## amorphous InGaZnO4 generated with a cooling rate of 3 K/ps, Ga atom (bonded to 4 O; 2.59 Å from the defect) at interstitial H (charge -1; as a hydroxyl; nearest metals Zn at 2.2 Å, In at 2.6 Å, Ga at 2.6 Å, In at 2.7 Å and In at 2.8 Å)
LAK on r2SCAN geometries results
remark: such values missed their lab check; a learned potential made the glass; metals trap two of the electrons, and in HSE06 such forms are almost never as stable as charge +1; includes a lasting rearrangement of the glass
⁷¹Ga quadrupolar coupling constant C_Q: 13.3 MHz